crystal & space group & case & method & remark & result \\
\hline
interstitial F at the Σ5 symmetric tilt grain boundary (310)[001] in NiSi$_2$ with the fluorite (CaF2) structure & - & one solute atom per 0.92 nm² & PBEsol & not checked against measurements; the fracture surfaces are metastable; the cut leaves faces that lie above the crystal's plain ones & free-surface minus interface segregation energy per solute atom (Rice-Wang, negative = embrittling), with the solute at its as-cleaved surface site -0.71 eV \\
disordered RuO$_2$ adlayer on Ru(0001) with surface OH coverage of 3.8 per nm² (model of native RuOx on Ru) & - & reaction O-H* + MoOCl4 → O-MoOCl3* + HCl, 1.57 nm² cell & r²SCAN+rVV10 & one patch of a glass that a learned potential made; other bonds change too & length of the new Mo-O bond in the product 1.75 Å \\
bare C54-TiSi2(001) & - & Mo(CO)6 adsorbed, 1.57 nm² cell, gas at 10 Pa & transition-state theory on r²SCAN+rVV10 & not checked against measurements; includes a rearrangement of the surface; the adsorbed molecule has a nearly broken bond; the slab has a lower form & log10(θ) at adsorption-desorption equilibrium for the intact molecule, 250 °C, reactions ignored 0.0 \\
Pd (palladium) & Fm$\bar{3}$m & cadmium impurity atom on the (111) facet, unreconstructed, with the B step (close-packed, with a triangular microfacet), on the vicinal (332) surface with terraces 12.7 Å wide, one Cd per 8.2 Å of step, relative to Cd in place of a top-layer Pd atom in the terrace's middle & r²SCAN+rVV10 on rescaled PBEsol geometries & not checked against measurements; run without spin, though the metal is nearly magnetic & substitutional site energy at a step-edge Pd position -0.16 eV; substitutional site energy at a surface-layer Pd position at the step bottom 0.19 eV; site energy E$_{site}$ as an adatom attached to the step edge (bulk reference for the extra host Pd atom) 0.16 eV; site energy as a terrace adatom (extra Pd atom referenced to the bulk) 0.87 eV \\
intermediate of the gas-phase ligand exchange MoH2Cp2 + AlCl3 → MoH2CpCl + AlCpCl2 & - & singlet, with both the old and the new bonds & ωB97X-D3(BJ) & - & distance between the Mo and C atoms whose bond is broken in the reaction 2.24 Å; MBO(Mo–C) for the bond broken during the reaction 2.60; distance between the Al and Cl atoms whose bond is broken in the reaction 2.24 Å; MBO(Al–Cl) for the bond broken during the reaction 0.67; distance between the Mo and Cl atoms that become bonded in the reaction 2.56 Å; Mayer bond order for the molybdenum–chlorine bond established in the course of the reaction 0.58 \\
β-trisilicon tetranitride & P6$_3$/m & Ge–vacancy defect pair ($\mathrm{Ge_{Si}}$–$\mathrm{v_{N}}$), charge +1, on the N site with 3 Si at 1.73 to 1.74 Å, atom: Ge with 3 N at 1.86 to 1.89 Å, part of the defect & PBEsol ΔSCF on r²SCAN geometries & such values missed their lab check & Ge 2p core-level binding energy shift relative to substitutional Ge on the Si site in charge state 0 -0.12 eV \\
dimerized Si(100)-(2×1) surface saturated with one H atom per dimer atom & - & reaction BuSH → SBu* + H* (by S-H scission, opening one of the surface's Si-Si bonds; BuSH = butanethiol), 1.18 nm² cell & r²SCAN+rVV10 & this method missed its lab check on barriers & activation energy from the adsorbed state 1.40 eV; TS energy relative to separated reactants 1.03 eV \\
In-doped Ge (Fd-3m, 8.1×10²⁰ cm⁻³, 1.85 at.% substitutional In) & - & periodic array of neutral dopants, at the undoped r2SCAN lattice, conduction band edge taken at L & r2SCAN & not checked against measurements & spin-orbit correction to the Fermi level's depth below the valence band maximum of the undoped host with rigid bands at the same hole density 0.090 eV \\